When Hg2STe (I-42d) (temperature: 300, doping: 20) is calculated with r2SCAN, the inertial (conductivity) effective mass at 300 K with 10²⁰ holes/cm³ is 0.74 m_e, the p-type Nv*K* at 300 K and a carrier density of 10²⁰ cm⁻³ is 1.4, the best-axis power factor S²σ at optimal hole doping at 300 K for a relaxation time of 10 fs is 5.2 μW/(cm K²) and the two-signed Seebeck coefficient S (T = 300 K) is -71 μV/K.